| Crystal | System | Method | Remark | Result |
|---|---|---|---|---|
| (10$\bar{1}$0) α-quartz SiO$_{2}$ bearing 7.6 vicinal OH groups per nm² | etch step (*O)2SiF2 + HF(g) + HF(g) → (*O)SiF3 + *OH + HF(g) (HF breaking the Si-O back bond, with a second HF as the proton's relay; once the site has reacted with 1 HF), in-plane cell area of 1.31 nm² | r2SCAN+rVV10 | - | zero-point energy term ΔZPE in the reaction barrier from the adsorbed state -0.08 eV; ΔZPE (separated reactants → TS) 0.08 eV; zero-point energy correction to the co-adsorption energy of the two reactant molecules 0.16 eV; change in zero-point energy from isolated reactants to isolated products 0.08 eV |
| hydroxylated anatase TiO2(001), with 4.7 terminal OH per nm² | reaction O-H* + TiCp2Me2 → O-Ti(C5H5)2Me* + CH4 (first ligand exchange), 1.28 nm² cell | r2SCAN+rVV10 | - | ZPE shift of the forward reaction barrier, from the adsorbed state -0.10 eV; ZPE(TS) − ZPE(separated reactants) -0.08 eV; zero-point energy correction to the adsorption energy before reaction 0.02 eV; zero-point correction to ΔE$_{rxn}$, from the separated reactants to the separated products -0.02 eV |
| fluorinated (0001)-oriented alpha-phase Al$_{2}$O$_{3}$, fluorine areal density 15.3×10¹⁴ cm⁻² | ligand transfer F* + SnCl4 → Cl* + SnFCl3, which hands Cl to a top Al atom (originally bonded to 3 O and 3 F), cell area 1.37 nm² | r2SCAN+rVV10 | - | difference in zero-point energy between the transition state and the adsorbed state (TS minus adsorbed) -0.01 eV; ΔZPE of the transition state relative to the separated reactants 0.00 eV; zero-point correction to the adsorption energy before reaction 0.01 eV |
| otherwise clean Si (001)-2×1 surface with −1.5% in-plane lattice strain | reaction SiH3* → SiH2* + H* (decomposition of an adsorbed fragment; the group's H moves to a surface Si atom that is three or more bonds from its site, and its Si atom bonds to a surface Si atom that is two bonds from its site) at the two atoms of one dimer (Si-SiH3 and Si-H), surface supercell of 2.29 nm² | r2SCAN+rVV10 | a bare dimer is flat rather than buckled in some state; its electronic state is in doubt | ZPVE correction to the activation barrier -0.10 eV |
| Ge(111) with a monolayer of H (one on each outermost Ge atom) | etch step (*Ge)GeHF2 + HF(g) → *GeH + GeHF3(g) (HF breaking the last Ge-Ge back bond), in-plane cell area of 1.25 nm² | r2SCAN+rVV10 | - | zero-point energy term ΔZPE in the reaction barrier from the adsorbed state -0.15 eV; ΔZPE (separated reactants → TS) -0.08 eV; ZPE correction to the reactant adsorption energy 0.07 eV; change in zero-point energy from isolated reactants to isolated products 0.00 eV |
| bare GaAs film surface, (110) orientation | reaction NH3 → NH2* + H* (dissociative adsorption), surface supercell of 1.35 nm² | r2SCAN+rVV10 | - | ZPE shift of the forward reaction barrier, from the adsorbed state -0.23 eV; ZPE(TS) − ZPE(separated reactants) -0.11 eV; zero-point energy correction to the adsorption energy before reaction 0.12 eV; ΔE$_{ZPE}$ of the product state, referenced to the separated reactants -0.06 eV |
| β-Si3N4(0001) with 6.0 NH2 and 6.0 NH per nm² | etch step (*N)2(*NH)SiF + HF(g) + iPrOH(g) → (*N)2SiF2···*NH2 + CH3(CH(CH3)(OH))(g) (HF adding across the Si-N back bond (to *NH), with iPrOH as the proton's relay), 1.50 nm² cell | r2SCAN+rVV10 | - | difference in zero-point energy between the transition state and the adsorbed state (TS minus adsorbed) -0.12 eV; ΔZPE of the transition state relative to the separated reactants -0.05 eV; zero-point correction to the co-adsorption energy of both molecules before reaction 0.07 eV; change in zero-point energy from the separated reactants to the separated products 0.14 eV |
| H:InP(001)-2×2 | reaction GaCl3(g) + H* → GaCl2* + HCl(g) (exchange with a surface group; the molecule's Cl atom bonds to the surface group's H atom, and the rest of the molecule stays on the surface) at a surface P atom, 1 H atom per dimer, A$_{cell}$ = 1.39 nm² | r2SCAN+rVV10 | the saddle may be that of another motion | ZPE shift of the forward reaction barrier, from the adsorbed state -0.04 eV; ZPE(TS) − ZPE(separated reactants) -0.03 eV |
| hydroxylated wurtzite ZnO(10-10), with 3.0 terminal OH, 3.0 bridging OH and 3.0 H2O per nm² | reaction O-H* + AlMe2(OiPr) → O-AlMe(OiPr)* + CH4 (first ligand exchange), 1.34 nm² cell | r2SCAN+rVV10 | - | ZPE shift of the forward reaction barrier, from the adsorbed state -0.11 eV; ZPE(TS) − ZPE(separated reactants) -0.05 eV; zero-point energy correction to the adsorption energy before reaction 0.06 eV; zero-point correction to ΔE$_{rxn}$, from the separated reactants to the separated products -0.01 eV |
| otherwise H-covered InN(0001) | reaction Ga(CH3)3(g) + NH2* → NH(Ga(CH3)2)* + CH4(g) (exchange with a surface group; the two bonds swap partners) at a surface In atom, H on three top atoms in four, a neighbouring In bears H, 1.30 nm² cell | r2SCAN+rVV10 | other bonds change too; the surface rearranged as it relaxed | ΔE$_{ZPE}$ for the forward barrier, measured from the beginning of the path -0.18 eV; ZPE(TS) − ZPE(separated reactants) -0.09 eV; zero-point correction to ΔE$_{rxn}$, from the separated reactants to the separated products -0.03 eV |
| a-InGaZnO$_{4}$ slab with a surface OH concentration of 6.9 per nm² | reaction O-H* + GaMe3 → O-GaMe2* + CH4 (first ligand exchange), simulation cell of area 1.16 nm² | r2SCAN+rVV10 | one patch of a glass that a learned potential made | vibrational zero-point contribution to the energy barrier from the adsorbed state -0.11 eV; ΔZPE (separated reactants → transition state) -0.05 eV; zero-point energy correction to the adsorption energy before reaction 0.06 eV; zero-point vibrational energy (ZPVE) correction to the energy of reaction, from separated reactants to separated products 0.01 eV |
| hydroxylated rutile SnO$_{2}$(110) at terminal and bridging OH coverages of 4.7 and 4.7 per nm² | reaction OH* + H2S → SH* + H2O (surface group's replacement), surface supercell of 1.29 nm² | r2SCAN+rVV10 | sensitive to the slab's thickness | ZPE shift of the forward reaction barrier, from the adsorbed state 0.03 eV; ZPE(TS) − ZPE(separated reactants) 0.10 eV; zero-point energy correction to the adsorption energy before reaction 0.07 eV; zero-point correction to ΔE$_{rxn}$, from the separated reactants to the separated products 0.05 eV |